Calculated properties

Q: What does strained cells' levels (r2SCAN, without spin-orbit coupling) give for CuAl5Te8 (P-42m)?
A: The valence-band deformation potential is 1.6 eV.

Task: estimate the r2SCAN+rVV10 result for CaAcHg2 (Fm-3m, #225).
Answer: theoretical density 9.44 g/cm³, energy above the convex hull of competing phases -36 meV atom⁻¹, cohesive energy Ec 2.51 eV per atom and Fermi-level density of states 0.66 per eV per atom

Task: estimate the r²SCAN result for Zn2TaN3 (Cmc21, #36).
Answer: ΔHf -0.69 eV per atom

Task: estimate the r²SCAN result for BaSnS3 (Pnma).
Answer: high-frequency dielectric constant ε∞ (r2SCAN) 6.82

Q: What does r2SCANh give for Ag2HgSiSeS3 (Pc, #7) (remark: without LO-TO splitting)?
A: The highest Γ-point phonon frequency is 511 cm⁻¹.

Q: What does r²SCAN give for ScHf5N5 (R3m, #160)?
A: The V/N is 12.6 Å³/atom.

Q: What does r²SCAN give for Zr5Si3N (P63/mcm, #193)?
A: The elastic shear modulus is 109 GPa and the Young's modulus is 266 GPa.

Q: What does strained cells' stresses (r2SCAN) give for Y3InS6 (R3, #146)?
A: The longitudinal modulus used as AMSET input is 112 GPa.

Q: What does r2SCAN+U give for manganese(III) fluoride (C2/c, #15)?
A: The magnetization M is 1.00 μB/atom.

Q: What does r²SCAN give for Mg2RuSi2 (Immm, #71)?
A: The magnetization M is 0.00 μB/atom.

Task: estimate the r²SCAN result for BaCaO2 (Pnma, #62).
Answer: elastic shear modulus 39 GPa and Young's modulus 101 GPa

Q: What does Meep, on r2SCAN with the gap of HSE06 give for spinel zinc manganite (gap: HSE06)?
A: The mask-induced best-focus difference between two pitches is 15.2 nm and the photomask dense-line image contrast is 99.7 %.

Q: What does HSE06 with spin-orbit coupling, on the junction's k-mesh give for Mg2GaSbN4 (Pmn21, #31)?
A: The theoretical energy gap Eg of the crystal forming the junction (spin-orbit interaction included) is 2.64 eV.

Task: estimate the r2SCAN+rVV10 result for Mg3Te2Se (Cmc21, #36).
Answer: V/N 30.7 Å³/atom

Task: estimate the r2SCAN+rVV10 result for Mo2TeSe3 (Pbcm, #57).
Answer: V/N 22.0 Å³/atom

Q: What does r²SCAN give for Fe3GaGe2 (P6/mmm, #191)?
A: The magnetization M is 0.00 μB/atom.

Q: What does crystal optics for second-harmonic generation (r2SCAN's bands, shifted to HSE06's gap) give for BaGa2SiSe6 (P1, #1) (wavelength: 2090)?
A: The walk-off angle along the optimal phase-matching direction at 2090 nm is 1.4 °, the double refraction for 2090 nm light is 0.078 and the shortest phase-matching SHG output wavelength is 676 nm.

Task: estimate the r²SCAN result for La5AlSi2O13 (Pm, #6).
Answer: theoretical density 5.49 g/cm³, energy above the convex hull of competing phases 5 meV atom⁻¹ and cohesive energy Ec 6.91 eV per atom

Task: estimate the r²SCAN result for the (221) TbMn4Si2 surface (P42/mnm, #136).
Answer: surface energy γ 1.62 J/m2

Task: estimate the r2SCAN+rVV10 result for the (001) ThOs2Ge2 surface (I4/mmm, #139).
Answer: surface energy γ 1.63 J/m2

Task: estimate the r²SCAN result for Sc3ZrN4 (Cmmm, #65).
Answer: compression modulus 226 GPa

Q: What does r²SCAN give for Cr3MnGa2 (P4mm, #99) (no spin)?
A: The theoretical density is 8.06 g/cm³, the cohesive energy Ec is 3.09 eV per atom and the Fermi-level density of states is 0.658 per eV per atom.

Task: estimate the r2SCAN+rVV10 result for HfSnO4 (P2/c, #13).
Answer: electron density-of-states effective mass 0.50 m_0, density of states effective mass of holes mdh 4.39 m_0, minimum energy separation to the next conduction band for states near the CBM 1.11 eV, lightest principal electron mass 0.40 m_0, maximum directional electron effective mass 0.91 m_0 and magnitude of the exchange splitting of the conduction band edge 0.00 eV

Q: What does r2SCANh give for RbTbO2 (R-3m, #166)?
A: The theoretical density is 6.66 g/cm³ and the energy above the convex hull of competing phases is -114 meV atom⁻¹.

Q: What does r²SCAN give for the (100) surface of AuSb (Fm-3m)?
A: The surface energy γ is 0.47 J/m2.

Q: What does r2SCAN+rVV10 give for CaPb3Te4 (Cmmm)?
A: The V/N is 33.8 Å³/atom.

Task: estimate the HSE06 with spin-orbit coupling where it matters, at 300 K result for Tl2BeCl4 (Pnma, #62) (carriers: electrons).
Answer: electron density-of-states effective mass (HSE06) 3.49 m_0

Q: What does PBEsol, with HSE06's band energies give for Ag2WSe4 (I-42m, #121)?
A: The acoustic-phonon resistivity share ρac/ρ for electrons (nearest 5%) is 35 %, the τm (electrons) is 56 fs, the best-axis electron mobility from a full-matrix-element calculation is 220 cm² V⁻¹ s⁻¹, the magnitude of the thermoelectric power α for electron doping of 10¹⁸ cm⁻³ within that model is 390 uV/K, the HSE06 electron DOS effective mass is 0.68 m_0 and the electron mobility μe parallel to the basal plane is 220 cm² V⁻¹ s⁻¹.

Q: What does r2SCAN0 give for AgZn2F5 (Cmcm, #63)?
A: The theoretical smallest direct gap is 4.58 eV, the theoretical density is 5.43 g/cm³ and the energy above the convex hull of competing phases is 36 meV atom⁻¹.

Q: What does DD-RSH-CAM with spin-orbit coupling give for Y6WO12 (R-3)?
A: The theoretical DD-RSH-CAM minimum direct gap minus fundamental gap is 0.07 eV.

Task: estimate the r²SCAN result for Ni4AlSi3 (R3).
Answer: compression modulus 199 GPa

Q: What does r²SCAN give for the (101) La3RhSn surface (Pnma, #62)?
A: The surface energy γ is 0.79 J/m2.